1. Th4N4I3Br (space group #107): PBEsol incompressibility 28 GPa